{"formula": "Mg4Sn3", "sg": "Immm", "case": "(001) surface, 11.3 Å film", "xc": "r²SCAN", "WF [eV]": 3.45}